First-principles data

At the r2SCAN level, Sc₃CoRuGa₄ intermetallic (space group P6̄) shows a rigidity modulus of 61.7 GPa, an elastic modulus of 157 GPa, a transverse contraction ratio of 0.27, a theoretical density of 6.47 g cm⁻³, a bulk modulus of 113 GPa and an A^U of 0.29.

According to r2SCAN, YAuGe (yttrium gold germanide) (space group P6̄2m) has a density of states at the Fermi energy of 0.12 per eV per atom.

According to r2SCAN shifted to the HSE06 gap, NaInCl₂F₂ (space group P2/c) has a zero-frequency electronic refractive index of 1.65, a high-frequency dielectric constant of 2.74, a refractive index at a wavelength of 589 nm of 1.68, a double refraction at long wavelengths of 0.062, a birefringence value (Δn) at λ = 589 nm of 0.067 and a V-number of 41.

According to r2SCAN, Mo₅GeB₂ (space group I4/mcm) has a Fermi-level DOS projected onto Mo 4d orbitals (per eV per Mo atom) of 0.87, a Fermi-level DOS projected onto Ge 4s orbitals (per eV per Ge atom) of 0.018, a Fermi-level DOS projected onto Ge 4p orbitals (per eV per Ge atom) of 0.088 and a Fermi-level DOS projected onto B 2p orbitals (per eV per B atom) of 0.097.

At the r2SCAN shifted to the HSE06 gap level, Fr₂NaEuF₆ (francium sodium europium fluoride) (space group Fm3̄m) shows a zero-frequency electronic refractive index of 1.48, a high-frequency dielectric constant of 2.20, a refractive index at a wavelength of 589 nm of 1.49, a V-number of 120, a photon energy at which the direct absorption coefficient reaches 1 μm⁻¹ of 5.22 eV and a theoretical optical absorption onset relative to E_g of 0.07 eV.

At the r2SCAN level, perovskite SrPdH₃ shows a number of 4d electrons per palladium atom in filled states of 9.4, a centroid of the occupied Pd 4d PDOS (E_F = 0) of -3.79 eV, a number of 1s electrons per hydrogen atom in filled states of 1.4 and a centroid of the occupied H 1s PDOS (E_F = 0) of -5.66 eV.

According to r2SCAN, LaMgIrZn₂ intermetallic (space group Imm2) has a small-sphere absorption in water over the 400–700 nm range of 17 μm²/μm³ and a small-sphere absorption in water over the 700–1350 nm range of 4.6 μm²/μm³.

At the r2SCAN level, ScPt₂Al intermetallic (space group Pmmm) shows a zz component of the Sc electric-field-gradient tensor in its principal axis system of 2.94 ×10²¹ V/m², a (V_xx − V_yy)/V_zz at the Sc site of 0.80, a magnitude of C_Q(Sc) of 15.6 MHz, a highest-frequency Sc NQR line of 3.12 MHz, a zz component of the Al electric-field-gradient tensor in its principal axis system of -0.15 ×10²¹ V/m² and a (V_xx − V_yy)/V_zz at the Al site of 0.79.

According to r2SCAN, AgRuF₅ (silver ruthenium fluoride) (space group C2/c) has a number of 4d electrons per silver atom in filled states of 9.9, a band center ε_4d − E_VBM of occupied Ag states of -1.00 eV, a number of 4d electrons per ruthenium atom in filled states of 5.6, a band center ε_4d − E_VBM of occupied Ru states of -3.79 eV, a number of 2p electrons per fluorine atom in filled states of 5.5 and a band center ε_2p − E_VBM of occupied F states of -4.87 eV.

According to r2SCAN, RbCoRhSe3 (space group P21/m) has a heat of formation of -0.70 eV/atom.

According to r2SCAN, Mn2PdTe4 (space group C2/m) has a plasma energy ħω_p of 2.72 eV, a root-mean-square Fermi velocity of 4.15 ×10⁵ m/s, a ρλ of 29.6 ×10⁻¹⁶ Ω m², a ħω_p,min of 2.08 eV, a max. plasma freq. of 3.20 eV and a resistivity × MFP along the best axis of 22.3 ×10⁻¹⁶ Ω m².

According to r2SCAN+rVV10, C13H9F2NO (space group P-1) has a bulk-to-shear modulus ratio of 1.90, a longitudinal elastic wave velocity (v_l) of 4.10 km s⁻¹, a S-wave velocity V_S of 2.28 km s⁻¹, a Debye-averaged speed of sound of 2.54 km s⁻¹, a Debye temperature of 362 K and a minimum phonon thermal conductivity of 1.1 W m-1 K-1.

According to r2SCAN, Pt₅Cu₆Au intermetallic (space group Cmmm) has a nearest-neighbour bond length d(Pt–Cu) of 2.63 Å and a nearest-neighbour bond length d(Cu–Au) of 2.66 Å.

At the r2SCAN level, Sc2MgO (space group R3m) shows an unscreened Drude ħω_p of 2.63 eV, a smallest eigenvalue of the unscreened plasma frequency tensor of 1.42 eV, a lowest plasmon energy of 9.02 eV, a −ε_1/ε_2 at 633 nm of 0.32, a solar-weighted absorptance of an optically thick sample of 40 % and a luminous transmittance T_lum for a 10 nm thin film of 35 %.

At the r2SCAN level, BaCaAg intermetallic (space group Pmm2) shows a shortest Ag–Ag distance of 2.94 Å, a nearest-neighbour bond length d(Ca–Ag) of 3.09 Å and a nearest-neighbour bond length d(Ba–Ag) of 3.45 Å.

According to r2SCAN, YCu₃Ga₂ intermetallic (space group P6₃/mmc) has a spectral width of the indefinite-permittivity range of 0.00 eV and an average imaginary part of the interband relative permittivity (800–2500 nm) of 36.